DFT results

[WC] CuCo₂Ni [P6̄m2]: density of states within about 0.2 eV of the Fermi level = 0.872 states/eV per atom, mean Fermi velocity = 3.347 10⁵ m/s, spin polarisation near the Fermi level = -64.10 %, largest spin moment on one atom = 1.725 μB